{"compound": "monoclinic La₃AgO₆", "space_group": "P2/m", "system": "using the La₃CuO₆ cell parameters", "method": "DFT-r2SCAN", "shear modulus (Hill average) [GPa]": 56.25, "Young's modulus (Hill average) [GPa]": 149.4, "Poisson's ratio (Hill average)": 0.328, "longitudinal speed of sound in a polycrystal [km/s]": 5.625, "transverse speed of sound in a polycrystal [km/s]": 2.846}
{"compound": "hexagonal dimanganese phosphide (Mn₂P)", "space_group": "P6₃/mmc", "method": "vdW-DF-C09", "remark": "doubtful: it relaxed to a cell whose proportions differ from the given one's by over 8%", "formation energy [eV/atom]": -0.26}
{"compound": "triclinic Cs₂Sb₂TeSe₃", "space_group": "P1", "method": "WC", "calculated band gap [eV]": 1.47}
{"compound": "orthorhombic AgSn", "space_group": "Cmmm", "method": "DFT-r2SCAN", "volume [Å³/atom]": 23.9}
{"compound": "NaSrHfNbO6", "space_group": "F-43m", "system": "+3% biaxial strain in the (001) plane, other dimensions held", "method": "DFT-r2SCAN", "remark": "doubtful", "hole mass (harmonic mean over directions) [m_e]": 1.531}
{"compound": "Tl2ZnF4", "space_group": "I4/mmm", "method": "DFT-PBEsol", "lowest optical phonon at the zone centre (negative if imaginary) [cm⁻¹]": 32.95}
{"compound": "orthorhombic Rb₂CdSi", "space_group": "Cmcm", "method": "DFT-HSE06", "calculated band gap [eV]": 0.59}
{"compound": "rhombohedral Sc₂YAlO₆", "space_group": "R3̄", "method": "DFT-r2SCAN", "remark": "doubtful", "hole mass (harmonic mean over directions) [m_e]": 1.486}
{"compound": "trigonal ordered SnTe₀.₂₅S₁.₇₅", "space_group": "P3m1", "system": "biaxially strained by -1.5% in the (0001) plane", "method": "r2SCAN+D3(BJ)", "hole mass (harmonic mean over directions) [m_e]": 0.498, "energy relative to the unstrained cell [meV/atom]": 5.226, "mean in-plane stress, positive in tension [GPa]": -2.338}
{"compound": "Ba2Sc2O5", "space_group": "P4/mmm", "system": "at 20 GPa", "method": "PET-MAD-S 1.6 (machine-learned potential)", "shear modulus (Hill average) [GPa]": 71.55, "Young's modulus (Hill average) [GPa]": 190.8, "elastic constant C11 [GPa]": 300.2, "elastic constant C12 [GPa]": 205.0, "elastic constant C13 [GPa]": 129.3, "elastic constant C33 [GPa]": 232.2}
{"compound": "orthorhombic CaLaIrZn", "space_group": "Amm2", "system": "uniaxially strained by -2.25% along [001], zero transverse strain", "method": "HSEsol+SOC", "calculated band gap [eV]": 0.00}
{"compound": "rhombohedral Nb₂PtAl₃", "space_group": "R3̄m", "method": "DFT-r2SCAN", "volume [Å³/atom]": 15.6}
{"compound": "cubic ScPdNiGa", "space_group": "F4̄3m", "method": "DFT-HSE06", "calculated band gap [eV]": 0.00}
{"compound": "Pb3Zn3S2Se4", "space_group": "P3m1", "method": "DFT-PBEsol", "density [g/cm³]": 5.957, "mean distance to the nearest neighbour [Å]": 2.576, "lattice constant a [Å]": 4.063, "lattice constant c [Å]": 23.36, "mean distance from the Pb site to its 4 nearest neighbours [Å]": 2.858}
{"compound": "rhombohedral Pd₆BiAs", "space_group": "R3̄m", "system": "-0.75% axial strain in the [0001] direction", "method": "DFT-r2SCAN", "volume [Å³/atom]": 16.4}
{"compound": "hexagonal Lu₃Sb₂Te", "space_group": "P6₃/mmc", "method": "DFT-PBEsol", "formation energy [eV/atom]": -1.11}